| Crystal | Symmetry | Functional | Remark | Highest-frequency Γ mode without LO–TO splitting [1/cm] |
|---|---|---|---|---|
| ZnPd2In | Fm-3m | HSE06 | without LO-TO splitting | 168 |